{"formula": "Cu3Au-type TiPt₃", "case": "-1% uniaxial strain along [111]", "xc": "EAM (force field)", "energy relative to the unstrained cell [meV/atom]": 0.884, "uniaxial stress, positive in tension [GPa]": -1.863}
{"formula": "CsK3AuCl3", "sg": "Pm-3m", "case": "-3% biaxial strain in the (111) plane", "xc": "DFT (r2SCAN)", "energy relative to the unstrained cell [meV/atom]": 4.127, "mean in-plane stress, positive in tension [GPa]": -0.619}
{"formula": "CdZnSSe", "sg": "Pmm2", "case": "+2.4% biaxial strain in the (001) plane", "xc": "MACE-MPA-0 (machine-learned potential)", "energy relative to the unstrained cell [meV/atom]": 4.373, "mean in-plane stress, positive in tension [GPa]": 1.158}
{"formula": "Cs₂AuAs", "sg": "Cmcm", "case": "-0.75% biaxial strain in the (001) plane", "xc": "DFT (r2SCAN)", "energy relative to the unstrained cell [meV/atom]": 0.485, "mean in-plane stress, positive in tension [GPa]": -0.283}
{"formula": "sodium nickel oxide", "sg": "P2₁/c", "case": "+3% shear strain between [100] and [010]", "xc": "PET-OMat-S (machine-learned potential)", "energy relative to the unstrained cell [meV/atom]": 1.568, "shear stress [GPa]": 1.631}
{"formula": "RbKBr2F2", "sg": "Cmcm", "case": "+3% biaxial strain in the (100) plane, other dimensions held", "xc": "PET-MAD-S 1.6+D3(BJ) (machine-learned potential)", "energy relative to the unstrained cell [meV/atom]": 8.824, "mean in-plane stress, positive in tension [GPa]": 1.721}
{"formula": "InGa₂AlP₄", "sg": "P-4m2", "case": "+1% biaxial strain in the (001) plane", "xc": "SevenNet-0 (machine-learned potential)", "energy relative to the unstrained cell [meV/atom]": 1.405, "mean in-plane stress, positive in tension [GPa]": 1.020}
{"formula": "10H-ZnS", "sg": "P63mc", "case": "-2.4% biaxial strain in the (0001) plane", "xc": "DFT (PBEsol)", "energy relative to the unstrained cell [meV/atom]": 11.40, "mean in-plane stress, positive in tension [GPa]": -4.062}
{"formula": "CuIn₂AsSe₂", "sg": "I-4m2", "case": "+3% biaxial strain in the (001) plane, other dimensions held", "xc": "PBEsol+SOC", "energy relative to the unstrained cell [meV/atom]": 17.39, "mean in-plane stress, positive in tension [GPa]": 3.420}
{"formula": "GeBiTe₂Se", "sg": "C2", "case": "-0.5% biaxial strain in the (001) plane", "xc": "DFT (LDA)", "energy relative to the unstrained cell [meV/atom]": 0.351, "mean in-plane stress, positive in tension [GPa]": -0.354}
{"formula": "monoclinic fergusonite lutetium niobate", "case": "-1% biaxial strain in the (001) plane", "xc": "DFT (PBEsol)", "energy relative to the unstrained cell [meV/atom]": 1.720, "mean in-plane stress, positive in tension [GPa]": -2.412}
{"formula": "Fe₇Al₂", "sg": "P-3m1", "case": "+2.4% biaxial strain in the (0001) plane", "xc": "MACE-MPA-0 (machine-learned potential)", "energy relative to the unstrained cell [meV/atom]": 15.55, "mean in-plane stress, positive in tension [GPa]": 8.322}
{"formula": "Ga₆P₂AsSb₃", "sg": "P3m1", "case": "+1.2% uniaxial strain along [0001]", "xc": "r2SCAN+SOC", "energy relative to the unstrained cell [meV/atom]": 1.371, "uniaxial stress, positive in tension [GPa]": 1.461}
{"formula": "In3GaN2As2", "sg": "Cm", "case": "-0.5% biaxial strain in the (010) plane", "xc": "DFT (r2SCAN)", "energy relative to the unstrained cell [meV/atom]": 0.571, "mean in-plane stress, positive in tension [GPa]": -0.926}
{"formula": "PbCdSn₂Te₄", "sg": "P2/m", "case": "-1.6% uniaxial strain along [001]", "xc": "DFT (PBEsol)", "energy relative to the unstrained cell [meV/atom]": 1.093, "uniaxial stress, positive in tension [GPa]": -0.704}
{"formula": "SbNbO₄", "sg": "Cmc2₁", "case": "-1.6% biaxial strain in the (001) plane", "xc": "PET-MAD-S 1.6+D3(BJ) (machine-learned potential)", "energy relative to the unstrained cell [meV/atom]": 5.085, "mean in-plane stress, positive in tension [GPa]": -3.753}